DFT results

hybrid DFT (HSE06) run on Si2N2O in Cmc21, B on Si's site next to a vacancy of N, charge -1, spin 1/2, about C1 symmetry, nucleus: O with 1 B at 1.42 Å and 1 Si at 1.62 Å, 1.42 Å from the atom with the most spin (remark: this charge is never the stable one) finished: net p spin on the atom (in its PAW sphere) = 0.017 electrons
rev-vdW-DF2//r²SCAN+rVV10 run on a-SiO2 slab with 4.1 surface OH per nm², reaction O-H* + TaCl5 → O-TaCl4* + HCl, cell footprint 1.45 nm² (remark: not checked against measurements; one patch of a glass that a learned potential made; the slab has a lower form) finished: reaction energy (from the separated reactants to the adsorbed products) = -0.92 eV, reaction energy (from the separated reactants to the separated products) = -0.73 eV, desorption energy of the gaseous product = 0.19 eV
r²SCAN-D4//ωB97X-D3(BJ) run on intermediate in the gas-phase exchange of ligands between HfI4 and AlH(CH3)2 to give HfHI3 and Al(CH3)2I, singlet state, after bond formation but before bond cleavage (remark: not checked against measurements) finished: enthalpy at 298 K relative to the separated reactants = -94.5 kJ/mol
DFT (r2SCAN) run on C in Fd-3m, in uniaxial strain normal to (111), lateral lattice held (remark: on a coarse k-mesh that may miss the band edges) finished: band gap (at r2SCAN's highest stress) = 1.19 eV